First-principles data

We ran HSE06 on Ag4CuGaAs (space group P4/mmm) (remark: doubtful: it relaxed to a cell whose proportions differ from the given one's by over 8%) and found that its cell volume per atom is 18 Å³ per atom. When Hf₄GaPb (space group I422) is calculated with HSE06, the theoretical energy band gap is 0.0 eV. When Hf₂N₂S (space group I4/mmm) is calculated with r2SCAN, the maximum zone-centre vibrational frequency of the computational cell is 800.5 1/cm. When CdZn₂S₂Te (space group Imm2) is calculated with BEEF-vdW, the directional harmonic mean hole mass ⟨1/mh*⟩⁻¹ is 0.549 mₑ. When CsLi2BiBr6 (space group R-3) (+1% biaxial strain in the (10-10) plane, other dimensions held) is calculated with r2SCAN, the theoretical direct gap Eg,dir is 3.858 eV. We ran r2SCAN on CsCuClBr (space group Cmcm) and found that its average ε∞ is 3.395 and its mean long-wavelength refractive index is 1.843. When V5Si (space group Cmmm) is calculated with r2SCAN (remark: without LO-TO splitting), the highest optical phonon frequency at Γ is 396 1/cm. We ran PET-OMAD-S (machine-learned potential) on In₂Ga₂P₃Bi (space group R3m) and found that its C44 is 24.80 GPa, its Poisson's ratio νH in the Hill approximation is 0.298, its isotropic aggregate VP is 4.149 km/s, its aggregate shear-wave velocity VS is 2.227 km/s and its Debye temperature ΘD from the average sound velocity is 251.8 K. We ran PBEsol on Sc₂InAlN₄ (space group Cmmm) and found that its lowest q = 0 optical phonon frequency ν_opt (minus sign if imaginary) is 137.2 1/cm. We ran DD-r2SCANH on Bi₄SeTe₅ (space group R3̄m) and found that its theoretical direct gap Eg,dir is 0.696 eV. We ran r2SCAN on YGeS (space group P4/nmm) and found that its cell volume per atom is 21 Å³ per atom. We ran WC on Mg₃ZnSe₄ (space group I4̄2m) (remark: doubtful: it includes the strain energy of another functional's geometry) and found that its formation energy is -1.1 eV per atom. When Gd₃As₂Bi (space group P3̄m1) is calculated with HSE06, the formation energy is -1.5 eV per atom. We ran optB86b-vdW on YAgZn (space group P-6m2) and found that its formation energy is -0.4 eV per atom. When Al₃AsSb₂ (space group I4̄m2) ((001) biaxial strain, ε = -3.6%) is calculated with TPSS, the E_strained − E_unstrained is 21.30 meV atom⁻¹ and the mean in-plane stress (negative in compression) is -3.560 GPa. When Ca₃BAsO₃ (space group P6₃/mmc) is calculated with r2SCAN, the formation energy is -2.6 eV per atom. When NbV₂Fe₃Ir₃Ni₃ (space group P1̄) is calculated with r2SCAN (remark: doubtful), the mean bond length at the Nb site for 12-fold coordination is 2.645 Å. We ran LDA on K₂LiAgThO₄ (space group Cm) and found that its average electron effective mass is 0.77 mₑ. When Ti₃Mo₂Si₂C₇ (space group R3m) is calculated with r2SCAN, the formation energy is -0.1 eV per atom. When MgRhAl (space group P6̄2m) is calculated with r2SCAN, the density of states N(E) averaged over approximately EF ± 0.2 eV is 0.351 states/eV per atom. We ran r2SCAN on MnNi3S4 (space group P-43m) (-0.75% biaxial strain in the (110) plane) and found that its ρ is 4.516 g cm⁻³, its mean nearest-neighbor separation is 2.156 Å, its shortest Mn–neighbor distance in the first coordination shell is 2.140 Å, its longest Mn–neighbour distance in the first coordination sphere is 2.141 Å and its lattice strain Δd/d0 of the (110) planes is 0.667 %. When Li₂MgCl₄ (space group Cmmm) is calculated with PBEsol, the average electron effective mass is 0.40 mₑ. We ran SCAN on Nb₃Co (space group Pm3̄n) and found that its theoretical energy band gap is 0.0 eV. When WRuNi₂ (space group I4̄m2) is calculated with HISS (remark: without LO-TO splitting), the highest optical phonon frequency at Γ is 263 1/cm.